First-principles data

Q: What does r2SCAN give for Zn₄Sn₃ON₆ (space group I-4m2, No. 119)?
A: The net magnetic moment is 0.0 μB per atom.

Task: estimate the PBE result for Li2TaIr4Al (space group P4/mmm).
Answer: net magnetic moment 0.0 μB per atom

Task: estimate the PBE result for MgBe2Cl6 (space group Fdd2).
Answer: net magnetic moment 0.0 μB per atom

Task: estimate the r2SCAN result for Lu₂ScTe₃ (space group R-3, No. 148).
Answer: net magnetic moment 0.0 μB per atom

Task: estimate the r²SCAN+rVV10 result for Ra5O(O2)F6 (space group Cm).
Answer: net magnetic moment 0.0 μB per atom

Task: estimate the r2SCAN result for NaTaO₃ (space group Cmcm, No. 63).
Answer: net magnetic moment 0.0 μB per atom

Q: What does PBE give for LaPt₂Ga (space group Cmcm, No. 63)?
A: The net magnetic moment is 0.0 μB per atom.

Task: estimate the r2SCAN result for KPtIn4 (space group P4/mmm).
Answer: net magnetic moment 0.0 μB per atom

Task: estimate the r2SCAN result for Mg3VO4 (space group Cmmm).
Answer: net magnetic moment 0.0 μB per atom

Q: What does r2SCAN give for RbLaHf₂O₆ (space group I-42m, No. 121)?
A: The net magnetic moment is 0.0 μB per atom.

Task: estimate the PBE result for Ti₂NiAs (space group R3m, No. 160).
Answer: net magnetic moment 0.0 μB per atom

Task: estimate the r2SCAN result for Zr₂Ni₂Sn (space group P4₂/mnm, No. 136).
Answer: net magnetic moment 0.0 μB per atom

Task: estimate the r2SCAN result for RbGeICl₂ (space group Cm, No. 8).
Answer: net magnetic moment 0.0 μB per atom

Q: What does r²SCAN+rVV10 give for Ca₂LuI₆ (space group P2/m, No. 10)?
A: The net magnetic moment is 0.0 μB per atom.

Q: What does r2SCAN give for TlAgCdS₂ (space group I-4m2, No. 119)?
A: The net magnetic moment is 0.0 μB per atom.

Task: estimate the r2SCAN result for CuU₂AsN₂ (space group P6₃/mmc, No. 194) (remark: the magnetic order is undecided).
Answer: net magnetic moment 0.7 μB per atom

Q: What does PBE give for Li₁₂Si₃B₂ (space group R-3m, No. 166)?
A: The net magnetic moment is 0.0 μB per atom.

Q: What does r²SCAN+rVV10 give for BiCu₃O₂(SeO₃)₂Cl francisite (remark: the magnetic order is undecided)?
A: The net magnetic moment is 0.2 μB per atom.

Q: What does r2SCAN give for P2SeS2 (space group P43212)?
A: The net magnetic moment is 0.0 μB per atom.

Task: estimate the r2SCAN result for K₂RuO₄ (space group Pnma, No. 62).
Answer: net magnetic moment 0.0 μB per atom

Task: estimate the r2SCAN result for MgMn2Pd4Sb (space group P4/mmm).
Answer: net magnetic moment 0.0 μB per atom

Q: What does r2SCAN give for LiLu2NbO6 (space group R3)?
A: The net magnetic moment is 0.0 μB per atom.

Q: What does PBE give for orthorhombic Bi₂S₃?
A: The net magnetic moment is 0.0 μB per atom.

Q: What does r2SCAN give for chalcopyrite MnSiP₂?
A: The net magnetic moment is 0.0 μB per atom.

Task: estimate the r²SCAN+rVV10 result for Hg₆I₅Cl (space group P3m1, No. 156).
Answer: net magnetic moment 0.0 μB per atom

Q: What does r2SCAN give for LuCuSn (space group F-43m, No. 216)?
A: The net magnetic moment is 0.0 μB per atom.

Q: What does r2SCAN give for Ni₄Zn₃Si (space group Im-3m, No. 229)?
A: The net magnetic moment is 0.0 μB per atom.

Q: What does r²SCAN+rVV10 give for Pb₂S₃ (space group Pnma, No. 62)?
A: The net magnetic moment is 0.0 μB per atom.

Task: estimate the r2SCAN result for Na₅Ru₃O₁₀ (space group C2/m, No. 12).
Answer: net magnetic moment 0.0 μB per atom

Task: estimate the r2SCAN result for CuCo₃Ru₄O₁₂ (space group Im-3, No. 204).
Answer: net magnetic moment 0.0 μB per atom

Q: What does PBEsol give for TiFeCoAl (space group F-43m, No. 216)?
A: The net magnetic moment is 0.0 μB per atom.

In experiments on Co2MnO4 (Fd-3m), the saturation moment per atom is 0.0057 μB (spinel).
Q: What does r²SCAN+U give for Co₂MnO₄ (space group Fd-3m, No. 227)?
A: The net magnetic moment is 0.0 μB per atom.